DFT results

| formula | symmetry | system | functional | remark | surface formation energy [J/m²] | observed |
|---|---|---|---|---|---|---|
| CdZnSe2 (11-20) | P3m1 | 8.4 Å thin film | DFT (LDA) | - | 0.38 | - |
| Ni3Sn4 | C2/m | (001) surface, 15.0 Å film | DFT (r2SCAN) | - | 0.99 | - |
| In4AlP3As2 (11-20) | R3m | 8.2 Å thin film | PET-OMat-S (machine-learned potential) | - | 0.50 | - |
| D019 WIr3 | P63/mmc | (0001) surface, 6.6 Å film | DFT (r2SCAN) | - | 2.73 | - |
| CoNiSi4 (101) | P4/mmm | 12.4 Å thin film | PET-OMat-S (machine-learned potential) | - | 1.31 | - |
| TiBrCl | P4/nmm | (100) surface, 11.5 Å film | PET-OMat-S+D3(BJ) (machine-learned potential) | - | 0.34 | - |
| InSn | Cmme | (010) surface, 9.3 Å film | DFT (PBE) | - | 0.36 | - |
| Mo2N (11-20) | R-3m | 4.3 Å thin film | RPBE | doubtful: it includes the strain energy of another functional's geometry | 2.55 | - |
| SrB6 | Pm-3m | (110) surface, 8.8 Å film | PET-OMat-S (machine-learned potential) | - | 2.65 | - |
| InTe (110) | Fm-3m | 11.1 Å thin film | PET-OMat-S (machine-learned potential) | - | 0.25 | - |
| CoNiAl2 (110) | P4/mmm | 8.0 Å thin film | WC | doubtful: it includes the strain energy of another functional's geometry | 2.01 | - |
| LuF3 | P-3c1 | (0001) surface, 6.8 Å film | DFT (PBEsol) | - | 0.53 | - |
| ZrTiGeSi3 (100) | C2 | 8.7 Å thin film | DFT (PBEsol) | - | 1.73 | - |
| ScZnInO4 (11-20) | R3m | 6.8 Å thin film | MACE-MPA-0 (machine-learned potential) | - | 0.98 | - |
| rutile TiO2 | P42/mnm | (100) surface, 11.5 Å film | DFT (PBE) | doubtful: it includes the strain energy of another functional's geometry | 0.65 | TiO2 (rutile, P42/mnm): mean surface energy = 2.2 J/m² (anhydrous surface) |
| Co2HfSi2 (100) | I4/mmm | 7.4 Å thin film | DFT (PBE) | doubtful: it includes the strain energy of another functional's geometry | 2.56 | - |
| AlN (110) | Fm-3m | 21.5 Å thin film | BLYP | doubtful: it includes the strain energy of another functional's geometry | 2.63 | - |
| δ2-MoN (10-10) | - | 7.5 Å thin film | DFT (PBE) | doubtful: it includes the strain energy of another functional's geometry | 1.48 | - |
| AgInBi (100) | Imm2 | 6.4 Å thin film | PET-OMat-S (machine-learned potential) | - | 0.24 | - |
| GaAl2P2As (010) | Imm2 | 3.9 Å thin film | DFT (LDA) | doubtful: it includes the strain energy of another functional's geometry | 0.81 | - |
| HfGeO4 (001) | I4_1/a | 10.4 Å thin film | MACE-MPA-0 (machine-learned potential) | - | 0.89 | - |
| sphalerite ZnSe (110) | - | 6.0 Å thin film | PET-OMAD-S (machine-learned potential) | - | 0.43 | surface energy = 0.6 J/m² ((110) face, fracture energy, fracture experiments) |
| ZrTiSi2 (010) | Pmn2_1 | 6.7 Å thin film | DFT (LDA) | doubtful: it includes the strain energy of another functional's geometry | 2.75 | - |
| CoPtGeSi | Pmc21 | (010) surface, 12.1 Å film | DFT (r2SCAN) | doubtful: it includes the strain energy of another functional's geometry | 1.90 | - |
| Sr2HfTiO6 (100) | I4/m | 5.7 Å thin film | DFT (PBE) | - | 0.89 | - |
| TiCo2Mn | Fm-3m | (110) surface, 6.0 Å film | DFT (LDA) | - | 2.63 | - |
| chalcopyrite AgGaSe2 (110) | - | 4.2 Å thin film | DFT (PBE) | doubtful: it includes the strain energy of another functional's geometry | 0.19 | - |
| Au5Ag (100) | C2/m | 7.2 Å thin film | EAM (force field) | - | 1.00 | - |
| CsCuO (100) | Cmcm | 5.9 Å thin film | DFT (PBEsol) | - | 0.19 | - |
| CdAl5 (001) | P2/m | 14.4 Å thin film | WC | doubtful: it includes the strain energy of another functional's geometry | 0.90 | - |
| Ta2O5 | Cmmm | (010) surface, 13.0 Å film | DFT (PBE) | doubtful: it includes the strain energy of another functional's geometry | 0.61 | - |
| SnGe | C2/m | (100) surface, 10.7 Å film | PET-OMat-S (machine-learned potential) | - | 0.35 | - |